Computed values

[AM05] monoclinic K2CdSbH (P2_1/m, No. 11) (remark: doubtful): direction-averaged hole mass mh (harmonic mean) = 0.406 m_e
[MVS] triclinic SrAu2SnSeS3 (P1, No. 1): direction-averaged hole mass mh (harmonic mean) = 0.461 m_e